* In2 Sb4 Se4 Te5 (Cm, no. 8), free-standing 2D crystal, 1 layer: r²SCAN+D3(BJ) VBM depth below vacuum 5.3 eV
* Ga2 Mg1 Y2(100) (P4/mbm, no. 127), 3.7 Å film: DFT-PBEsol γ_surf 1.4 J/m^2
* Cr1 P1 Ti1 (P-62m, no. 189): HSE12s theoretical bandgap energy 0.0 eV
* Li2Mg2BiAs (P-4m2): DFT (LDA) (remark: doubtful: it includes the strain energy of another functional's geometry) alloy formation enthalpy from the F-43m parent compounds LiMgAs and LiMgBi 29.12 meV/atom
* NbPdGe (P-62m), neutral Nb-on-Pd antisite, 27-atom cell: DFT-HSE06 N(E) within ~0.4 eV of EF 0.464 states/eV per atom
* Fe1 Si2 Zr6 (P31m, no. 157), neutral v_{Zr} (14-fold site), 27-atom cell: DFT-r2SCAN maximum host-atom displacement Δr_max 0.301 Å
* Rh2 Sc7 Se2(010) (Imm2, no. 44), 14.0 Å film: DFT-PBEsol work function φ 3.9 eV
* C3 Nb1 Ta1 V1(110) (I4mm, no. 107), 6.5 Å film: DFT-r2SCAN mean distance to the closest neighbouring atom 2.094 Å, z_max − z_min of the slab's atomic positions 4.570 Å, minimum atomic pair distance r_min 1.957 Å
* Ag1 Al1 O4 Zn2 (I-42m, no. 121): DD-RSH-CAM theoretical largest eigenvalue gap in the neighborhood of the Fermi level 3.348 eV, theoretical electronic gap between occupied and empty levels 3.348 eV
* Ir2 La1 O2 P2 Y1 (P4mm, no. 99), S_{P} (site 1 of 2), 1 in 8: r²SCAN+SOC N(E) within ~0.4 eV of EF 0.214 states/eV per atom
* Ba1 Be1 H1 P1 (P3m1, no. 156): revTPSS volume per atom 17 Å³ per atom
* Sc6 Sn1 Zn5, slab model of the (010) surface, about 7 Å thick ({110} on the underlying cubic axes), with Lu for the outermost Sc: HISS+SOC work function φ 3.7 eV
* V4InGaC2 (P-6m2), (11-20) surface, 5.9 Å film: r²SCAN+rVV10 (remark: doubtful: it includes the strain energy of another functional's geometry) γ_surf 2.8 J/m^2
* Ni2As (Fm-3m), (111) surface, 15.6 Å film: HSEsol (remark: doubtful: it includes the strain energy of another functional's geometry) γ_surf 0.9 J/m^2
* BaNiO3 (barium nickelate) (P63mc, no. 186), Ti_{Ni}, 1 in 6: DFT-PBEsol length of lattice vector a 5.618 Å, unit-cell parameter c 4.797 Å, mean dopant-site bond length (CN = 6) 1.955 Å, volumetric strain based on volume per atom 1.226 %
* Al2 In1 N7 Sc4 (Cm, no. 8): DFT-r2SCAN length of lattice vector a 13.58 Å, lattice parameter b 3.116 Å, unit-cell parameter c 7.659 Å
* Mn1 N3 Sr3 (P63/m, no. 176): DFT-r2SCAN N(E) within ~0.4 eV of EF 0.353 states/eV per atom, spin polarization around the Fermi energy 77.86 %, maximum local spin moment 1.382 μB
* Ba2ZnSi3 (Fmmm), neutral Ba vacancy (next to 8 Si and 4 Zn), 24-atom cell: DFT-r2SCAN average displacement of first-nearest-neighbor atoms away from the defect site 0.042 Å, maximum host-atom displacement Δr_max 0.118 Å
* Hg1 S2 Zn1 (I-42d, no. 122): DFT-PBEsol length of lattice vector a 5.641 Å, unit-cell parameter c 11.11 Å, mass density 6.205 g/cm³, mean distance to the closest neighbouring atom 2.380 Å, average nearest-neighbor distance around Hg (CN = 4) 2.544 Å
* Al5 S8 Zn1 (F-43m, no. 216), P_{S} (next to 3 Al and 1 Zn), 1 in 32: DFT-r2SCAN length of lattice vector a 10.03 Å, mean dopant-site bond length (CN = 4) 2.320 Å, volumetric strain based on volume per atom 0.245 %
* SrAl4O7 (strontium dialuminate) (C2/c, no. 15), Zr_{Al} (site 1 of 2), 1 in 8: r²SCAN+rVV10 (remark: doubtful: differences from other cells or methods may come from unequal k-meshes, smearings or other settings) maximum local spin moment 0.266 μB
* Au1 Br4 Cl2 Cu1 Rb2 (I4/mmm, no. 139), Se_{Br}, 1 in 12: DFT-HSE06 ΔE_sub 1.7 eV
* Zr2Ta3WC6 (P-3m1), neutral W-on-Zr antisite, 36-atom cell, from the pure elements: BEEF-vdW (remark: doubtful: it includes the strain energy of another functional's geometry) formation energy E_f 2.3 eV
* Al3 Ge2 Sc2, slab model of the (100) surface, about 10 Å thick (on the ordered crystal's own axes), with In for the outermost Al: DFT-PBEsol N(E) within ~0.2 eV of EF 0.489 states/eV per atom